Simulation summary

Crystal	Symmetry	System	Method	Remark	Result
CrGa2	P4/mmm	-	r²SCAN	-	largest site-resolved magnetic moment 3.05 μB; saturation magnetic polarisation Js 0.00 T; magnitude of the spin polarization at the Fermi level 0.00 %; ferromagnetic stabilization energy relative to the lowest competing magnetic order -121.7 meV per magnetic atom
MgZnBeS3	Pmn21	-	r²SCAN+rVV10	-	ΔEf -1.25 eV atom⁻¹
Co5AlSi2	Pbam	-	r²SCAN	-	mean atomic volume 10.7 Å^3/atom
TlSbSeS	P21/m, no. 11	-	vdW-DF-cx	-	mean atomic volume 26.8 Å^3/atom
Cu2TiO4F2	C2/c	no spin	r²SCAN	-	calculated VBM–CBM gap 0.12 eV
Mg2Zn2NiO5	R-3m, no. 166	-	r²SCAN+U	the magnetic order is undecided	largest site-resolved magnetic moment 1.69 μB; saturation magnetic polarisation Js 0.00 T; ferromagnetic stabilization energy relative to the lowest competing magnetic order 0.0 meV per magnetic atom
Mo2SiO5	I41/amd	-	r²SCAN	-	net spin moment 0.00 Bohr magnetons per atom
MnFe6In3GaGeO18	Pnn2, no. 34	-	r²SCAN+U	-	noncollinear (NCL) energy gain ΔE vs. the lowest collinear (CL) state 9.5 meV per magnetic atom; energy gain of noncollinear order at fixed geometry 8.1 meV per magnetic atom; stabilisation energy of non-coplanar magnetic order with respect to the lowest-energy planar or collinear order 0.0 meV per magnetic atom; stabilization energy of the most stable spin configuration found, collinear or not, relative to the trial's own configuration 9.5 meV per magnetic atom; stabilisation of the most favourable collinear or non-collinear magnetic structure with respect to FM 214 meV per magnetic atom
B2 ScCu	Pm-3m	-	r²SCAN	-	crystal density 5.31 g/cm^3; decomposition energy ΔEd (compound minus competing phases) -37 meV/atom; cohesive energy 4.22 eV atom⁻¹; density of states at the Fermi level 0.62 per eV per atom
MgRu5	P63/mcm, no. 193	-	r²SCAN	-	ΔEf 0.21 eV atom⁻¹
Zn2SnO4	C2/m, no. 12	-	r²SCAN+rVV10	-	net spin moment 0.00 Bohr magnetons per atom
ZnU2O6	P321	-	r²SCAN	-	net spin moment 0.00 Bohr magnetons per atom
CaNdNi6	R3m	-	r²SCAN	4f moments left out; the magnetic order is undecided	net spin moment 0.19 Bohr magnetons per atom
Rb2Sn2O3	R-3m	-	r²SCAN	-	net spin moment 0.00 Bohr magnetons per atom
Ti3RuGa2Ge3	P21	-	r²SCAN	-	crystal density 6.65 g/cm^3; decomposition energy ΔEd (compound minus competing phases) 196 meV/atom; cohesive energy 4.58 eV atom⁻¹; density of states at the Fermi level 0.59 per eV per atom
Pd5Si2F2	P-1	-	r²SCAN	-	net spin moment 0.00 Bohr magnetons per atom